{"formula": "amorphous HfO2 with 6.7 F per nm²", "case": "tricarbonyl(trimethylenemethane)ruthenium adsorbed on a full inhibitor layer of butanethiol (bound by BuSH + F* → C4H9S* + HF; 4.2 per nm²), less one molecule per cell,, 1.19 nm² cell", "xc": "transition-state theory on optB88-vdW//r²SCAN+rVV10", "remark": "not checked against measurements; one patch of a glass that a learned potential made; the slab has a lower form; with estimated vibrations", "kB T² d ln k_des/dT for molecular desorption at 250 °C [eV]": 0.83, "common logarithm of k_des in s⁻¹ for the molecularly adsorbed species leaving intact at 150 °C": 7.6, "common logarithm of k_des in s⁻¹ for the molecularly adsorbed species leaving intact at 250 °C": 9.5, "common logarithm of k_des in s⁻¹ for the molecularly adsorbed species leaving intact at 350 °C": 10.8}
{"formula": "bare ruthenium(10-10)", "case": "MoO2Cl2 adsorbed on a full inhibitor layer of (dimethylamino)trimethylsilane (bound by SiMe3(NMe2) → SiC5H14N* + ½ H2; 2.2 per nm²), less one molecule per cell,, slab cell with a surface area of 0.92 nm²", "xc": "transition-state theory on rev-vdW-DF2//r²SCAN+rVV10", "remark": "not checked against measurements; its electronic state is in doubt; r2SCAN+rVV10's magnetism here may be an artefact; with estimated vibrations", "kB T² d ln k_des/dT for molecular desorption at 400 °C [eV]": 3.53, "common logarithm of k_des in s⁻¹ for the molecularly adsorbed species leaving intact at 250 °C": -16.7, "common logarithm of k_des in s⁻¹ for the molecularly adsorbed species leaving intact at 400 °C": -9.1, "common logarithm of k_des in s⁻¹ for the molecularly adsorbed species leaving intact at 550 °C": -4.3}
{"formula": "bare (100) face of TiN", "case": "iodoethane adsorbed, slab cell with a surface area of 1.16 nm²", "xc": "transition-state theory on optB88-vdW//r²SCAN+rVV10", "remark": "not checked against measurements", "kB T² d ln k_des/dT for molecular desorption at 250 °C [eV]": 0.61, "common logarithm of k_des in s⁻¹ for the molecularly adsorbed species leaving intact at 150 °C": 8.9, "common logarithm of k_des in s⁻¹ for the molecularly adsorbed species leaving intact at 250 °C": 10.3, "common logarithm of k_des in s⁻¹ for the molecularly adsorbed species leaving intact at 350 °C": 11.2, "common logarithm of k_des in s⁻¹ for the molecularly adsorbed species leaving intact at 450 °C": 11.9}
{"formula": "amorphous SiO2 with 4.1 Si-CH3 per nm²", "case": "tetrakis(ethylmethylamido)hafnium adsorbed, 1.45 nm² cell", "xc": "transition-state theory on HSE06-D3(BJ)//r²SCAN+rVV10", "remark": "not checked against measurements; one patch of a glass that a learned potential made; the slab may have a lower form", "kB T² d ln k_des/dT for molecular desorption at 250 °C [eV]": 0.90, "common logarithm of k_des in s⁻¹ for the molecularly adsorbed species leaving intact at 150 °C": 8.4, "common logarithm of k_des in s⁻¹ for the molecularly adsorbed species leaving intact at 250 °C": 10.5, "common logarithm of k_des in s⁻¹ for the molecularly adsorbed species leaving intact at 350 °C": 11.9, "common logarithm of k_des in s⁻¹ for the molecularly adsorbed species leaving intact at 450 °C": 12.8}
{"formula": "W(110)-(2×1)-O (0.5 ML, threefold hollow sites)", "case": "bis(ethylcyclopentadienyl)ruthenium adsorbed, slab cell with a surface area of 1.13 nm²", "xc": "transition-state theory on rev-vdW-DF2//r²SCAN+rVV10", "remark": "not checked against measurements", "kB T² d ln k_des/dT for molecular desorption at 250 °C [eV]": 0.75, "common logarithm of k_des in s⁻¹ for the molecularly adsorbed species leaving intact at 150 °C": 8.1, "common logarithm of k_des in s⁻¹ for the molecularly adsorbed species leaving intact at 250 °C": 9.9, "common logarithm of k_des in s⁻¹ for the molecularly adsorbed species leaving intact at 350 °C": 11.0, "common logarithm of k_des in s⁻¹ for the molecularly adsorbed species leaving intact at 450 °C": 11.8}